First-principles data

Al6Cu3Rh(11-20) [P3m1], 8.3 Å film by SG4 (remark: doubtful) → density of electronic states g(E) within roughly 0.2 eV on either side of the Fermi level 0.303 states/eV per atom
Bi4AuPd2(10-11) [R-3m], 7.8 Å film by PBEsol → density of electronic states g(E) within roughly 0.2 eV on either side of the Fermi level 0.369 states/eV per atom
Ga2Au, (111)-cut slab, about 10 Å thick, with In for the outermost Ga by LDA → density of electronic states g(E) within roughly 0.2 eV on either side of the Fermi level 0.442 states/eV per atom
IrFe5 [P4/mmm] by r²SCAN+rVV10 → density of electronic states g(E) within roughly 0.2 eV on either side of the Fermi level 0.483 states/eV per atom, spin polarisation near the Fermi level -34.25 %, largest local spin magnetic moment μ_spin 3.081 μB
In2Ni6C(111) [Fm-3m], 17.3 Å film by LDA → density of electronic states g(E) within roughly 0.2 eV on either side of the Fermi level 0.610 states/eV per atom
TaTi2(10-11) [P6/mmm], 11.3 Å film by r²SCAN+SOC (remark: doubtful: the cells may differ in a second way, such as a distortion that only some of them made, so their differences needn't come from the stated change) → density of electronic states g(E) within roughly 0.2 eV on either side of the Fermi level 1.774 states/eV per atom
InCoIrHf(110) [F-43m], 9.0 Å film by r2SCAN → density of electronic states g(E) within roughly 0.2 eV on either side of the Fermi level 0.499 states/eV per atom, spin polarisation near the Fermi level 2.40 %, largest local spin magnetic moment μ_spin 1.397 μB
MgLa2Al [Fm-3m], (110) surface, 5.4 Å film by HSE06 → density of electronic states g(E) within roughly 0.2 eV on either side of the Fermi level 1.264 states/eV per atom
AlZn4Pd5(101) [P4/mmm], 9.0 Å film by PBEsol → density of electronic states g(E) within roughly 0.2 eV on either side of the Fermi level 0.424 states/eV per atom
Sc4Ru2PdGa [R-3m] by WC → density of electronic states g(E) within roughly 0.2 eV on either side of the Fermi level 0.485 states/eV per atom
MnCrV3 [Cmcm] by r²SCAN+rVV10 → density of electronic states g(E) within roughly 0.2 eV on either side of the Fermi level 0.647 states/eV per atom
Sn2Co2Ca [I4/mmm] by vdW-DF-cx+SOC → density of electronic states g(E) within roughly 0.2 eV on either side of the Fermi level 0.638 states/eV per atom
Ir3Pt [P4/mmm] by HSE06 → density of electronic states g(E) within roughly 0.2 eV on either side of the Fermi level 0.806 states/eV per atom, average v_F 6.379 10⁵ m/s
Al5V4(001) [I4/mmm], 3.5 Å film by HSE06 → density of electronic states g(E) within roughly 0.2 eV on either side of the Fermi level 0.766 states/eV per atom
Pd3Ca2(100) [P4/mbm], 10.5 Å film by PBEsol → density of electronic states g(E) within roughly 0.2 eV on either side of the Fermi level 0.369 states/eV per atom
AlCuCoIr, (110)-cut slab, about 8 Å thick by LDA → density of electronic states g(E) within roughly 0.2 eV on either side of the Fermi level 1.133 states/eV per atom, spin polarisation near the Fermi level -58.55 %, largest local spin magnetic moment μ_spin 1.329 μB